First-principles data

crystal; space group; case; theory; remark; result
(0001) face of β-Si3N4 bearing 6.0 NH2 and 6.0 NH per 100 Å²; -; reaction N-H* + SiMe(OMe)3 → N-SiMe(OMe)2* + MeOH (first ligand exchange), 1.50 nm² cell; transition-state theory on rev-vdW-DF2//r2SCAN+rVV10; "r2SCAN+rVV10 missed its lab check on barriers; a higher saddle may lie on the way"; "log10 of the rate constant of crossing the barrier in s⁻¹ (from the adsorbed state, 100 °C) -1.3; log10 of the rate constant of crossing the barrier in s⁻¹ (from the adsorbed state, 200 °C) 1.4; log10 of the rate constant of crossing the barrier in s⁻¹ (from the adsorbed state, 300 °C) 3.1; log10 of the rate constant of crossing the barrier in s⁻¹ (from the adsorbed state, 400 °C) 4.4"
decomposition of CH3CH2I* to CH3CHI* + H* on the (110) surface of molybdenum precovered with ethylbenzene at 1.7 molecules per square nanometer; -; 1.75 nm² cell, PhEt: ethylbenzene; harmonic transition-state theory on r2SCAN+rVV10//rev-vdW-DF2; "the same calculation in rev-vdW-DF2 missed its lab check on clean surfaces' barriers; the barrier may be far too high, as the path may not begin at the reactant's lowest pose; the layer rearranges into a higher form than its reference, and a lower one may exist; the search may have missed a lower arrangement of the layer; the path may rise further; only an estimate, as no saddle converged; further bonds break past the saddle"; "log10 of the forward rate constant in s⁻¹ (200 °C) -4.6; log10 of the forward rate constant in s⁻¹ (300 °C) -1.5; log10 of the forward rate constant in s⁻¹ (400 °C) 0.7"
the reaction Ni(EtCp)2(g) + 2 SiH3CH3(g) → NiSi2(s) + 2 cyclo[C(CHCH3)CHCHCHCH](g) + 3 H2(g) + 2 CH4(g); -; -; ωB97M(2) with measured sublimation enthalpies and rev-vdW-DF2's formation energy of the solid; the same calculation in ωB97M-V missed its lab check; reaction enthalpy at 298 K 0.68 eV
BN; F-43m; C on B's site next to interstitial H, charge -2, C1 but nearly Cs symmetry, atom: the defect's C, with 1 H, 2 N and 1 B as neighbours; r²SCAN; -; "on-site force constant (stiffest axis, with all other atoms held) 71.3 eV/Å²; on-site force constant (middle axis, with all other atoms held) 47.3 eV/Å²; on-site force constant (softest axis, with all other atoms held) 39.8 eV/Å²"
bare W(110) surface; -; gain peak (mostly the symmetric C-H stretch of CH2 bonded to C and S) in the infrared difference spectrum (after less before, reacting groups only, field normal to the surface, 20 cm-1 line width) of the step EtSH → SEt* + H* (EtSH dissociates at a bond to H), 1.1 nm² cell; r2SCAN+rVV10; "not checked against measurements; the product may have lower forms"; infrared intensity gained (per cell, as that of one line of the same height) 1.4 km/mol
cubic Y2O3; -; yttrium vacancy adjacent to a nitrogen atom occupying an oxygen lattice site, charge -3, C1 symmetry, atom: the defect's N, with 3 Y as neighbours; r²SCAN; -; "on-site force constant (stiffest axis, with all other atoms held) 16.2 eV/Å²; on-site force constant (middle axis, with all other atoms held) 9.15 eV/Å²; on-site force constant (softest axis, with all other atoms held) 4.03 eV/Å²"
θ-TaN(0001), with a full layer of NH in the places of the next N; -; "band of the symmetric Ta-N stretch of NH bonded to three Ta (mixed with the skeletal bend at NH bonded to three Ta; 11 modes per cell), 0.9 nm² cell"; rev-vdW-DF2; "not checked against measurements; an idealized termination"; infrared intensity (per cell, field normal to the surface) 0.0 km/mol
zinc-blende ZnS; F-43m; interstitial H next to interstitial H, charge 0, D2d symmetry, local vibrational mode: the 2nd highest of 4, mainly a rattling of the whole H2 molecule, 2-fold degenerate; PBEsol at r2SCAN's lattice; -; harmonic wavenumber (64-site cell, one k-point) 737 cm-1